First-principles data

DD-r²SCAN + one-dimensional multiphonon theory with HSE06 coupling predicts that the point defect $\mathrm{Tc_{Zr}}$ in monoclinic zirconium oxide in P2$_1$/c, no. 14 (net spin 1 μB at charge +2 and 2 μB at charge +1) (remark: the host also self-traps holes; such values missed their lab check badly, and real capture can be far faster) has a hole capture cross section by direct multiphonon emission at room temperature for the defect in charge state +1 of 1.8e-18 cm².
r²SCAN+rVV10 gives a loss peak (mostly the O-H stretch of hydrogen-bonded OH bonded to Si; the lower in wavenumber of 2 such) in the infrared difference spectrum (after less before, reacting groups only, field normal to the surface, 20 cm-1 line width) of the step Ge-O-H* + Hf(NMe2)4 → Ge-O-Hf(NMe2)3* + HNMe2 (earlier: GeCl4 binds at O-H and loses Cl as HCl, then H2O replaces the grafted group's Cl with OH, releasing HCl (three times)) on α-cristobalite SiO2(101) with 4.9 single silanols per nm² (1.6 nm² cell) (remark: such values missed their lab check in r2SCAN+rVV10; the product may have lower forms) a harmonic normal-mode frequency of 3441 cm-1.
r²SCAN + transition-state theory with a kT/h prefactor predicts that V_O near the SiO$_2$/GaN(1$\bar{1}$00) interface (0.7 Å into the amorphous SiO2 from interface 1, total charge 0, reaction: the O vacancy + H2 → 2 H on its cations) (remark: one path at one site in one model; an end point may not be fully relaxed; more than one step, with one saddle converged; not checked against measurements) has a log10 of the ZPE-corrected forward rate constant in s⁻¹ at 125 °C of -8.3 and a log10 of the ZPE-corrected forward rate constant in s⁻¹ at 400 °C of 0.6.
r²SCAN on HSE06 geometries gives a $\mathrm{F_{O}}$-$\mathrm{Ti_{Hf}}$ pair in monoclinic hafnium dioxide in P2$_1$/c, no. 14 (charge -1, spin 1, on the O site with 3 Hf at a mean 2.08 Å, about C1 symmetry, nucleus: O with 3 Hf at 2.10 to 2.19 Å and 1 Ti at 2.23 Å, 2.23 Å from the atom with the most spin) a net unpaired spin inside the atomic Voronoi polyhedron of 0.042 electrons.
DFT-PBEsol gives Ti_3 cluster on 1L-MoSe$_2$ (lowest form found, unreacted with the surface) (remark: the same calculation in r2SCAN+rVV10 missed its lab check; rests on an intact structure that is metastable against reacting with the surface; a cluster changed between flat and heaped in this method) a binding energy per atom relative to isolated adatoms (positive = bound) of 1.49 eV, an E$_{detach}$ (one atom to an isolated adatom) of 3.12 eV, a formation energy per atom relative to the bulk metal of 1.83 eV and a cohesive energy per atom of the adsorbed cluster, including its bonding to the surface, vs. free atoms (positive = bound) of 4.00 eV.
RPBE//rev-vdW-DF2 gives the reaction Si2Cl6* → 2 SiCl3* on Co/Si-terminated CoSi(100) precovered with 1.9 (Cp) per nm² (1.56 nm² cell) (remark: the barrier may be far too high, as the path may not begin at the reactant's lowest pose) an E$_{TS}$ relative to the gas-phase reactant of 2.22 eV.
DFT-r2SCAN gives a $\mathrm{O_{As}}$-$\mathrm{Zn_{Ga}}$ pair in zinc blende gallium(III) arsenide in F$\bar{4}$3m, no. 216 (charge 0, atom: Zn with 3 As at 2.38 Å, part of the defect) a net Bader charge on Zn in the ground state of 0.55 e.
r²SCAN ΔSCF on r²SCAN+rVV10 geometries gives a Si atom (bonded to C and 3 Cl) of intact adsorbed SiMeCl3 on (0001) face of ruthenium with 25% of its hcp hollows filled by oxygen in a 2×2 superstructure (coverage 0.99 per nm²) (remark: its lab check passed, but had no case like this; at best metastable, as a reacted form is lower) a Si 2p3/2 core-level binding energy relative to E$_F$ (calibrated against one experimental peak) of 102.83 eV.
DFT-HSE06 predicts that a $\mathrm{Si_{Hf}}$-$\mathrm{W_{Hf}}$ pair in ordered Hf$_{0.5}$Zr$_{0.5}$O$_2$ in Pc, no. 7 (polar orthorhombic phase, Hf and Zr in alternate (001) planes, charge 0, spin 1, about C1 symmetry, nucleus: O with 1 W at 2.08 Å, 2 Zr at 2.15 to 2.23 Å and 1 Hf at 2.24 Å, 2.08 Å from the atom with the most spin) has a principal component of A(¹⁷O) with the smallest absolute value of 1.13 MHz, an intermediate-magnitude principal value of the ¹⁷O hyperfine tensor of -1.99 MHz, a largest-magnitude principal value of the ¹⁷O hyperfine tensor of 5.56 MHz and a core contribution to the ¹⁷O Fermi contact term of 1.40 MHz.
DFT-HSE06 predicts that interstitial H (charge 0; as H on metal; nearest metals Zn at 1.7 Å, Ga at 2.2 Å, Ga at 2.7 Å, In at 2.9 Å and Zn at 3.2 Å) in InGaZnO$_4$ (amorphous, quench rate = 3 K/ps) (remark: not checked against measurements; a learned potential made the glass) has a formation energy of this charge state above the mean of its two neighbours, positive if never stable, hydride only at -1 of 2.11 eV.
rev-vdW-DF2//r²SCAN+rVV10 predicts that the reaction SiH2Cl2(g) → SiH2Cl* + Cl* (dissociative adsorption) at the two atoms of one dimer (bare Ge and bare Ge) on Ge$_{0.875}$Sn$_{0.125}$(001)-(2×1) with H background coverage around the reaction site, fully strained to Ge (−1.9%) (2.56 nm² cell) (remark: not checked against measurements; one random arrangement of the alloy) has a ΔE$_{ads}$ before reaction (negative if bound) of -0.41 eV and a reaction energy from separated reactants to product of -1.21 eV.
RPBE//rev-vdW-DF2 predicts that the reaction CH3* → CH2* + H* on Si-terminated MnP-type RhSi(011) (axes b < a < c) precovered with 8.8 CH3 per nm² (1.58 nm² cell) (remark: the layer has a lower arrangement that the search missed; counts from the reactant's rearranged layer; the search may have missed a lower arrangement of the layer) has a TS energy shift, covered minus clean surface, gas-referenced of 1.08 eV.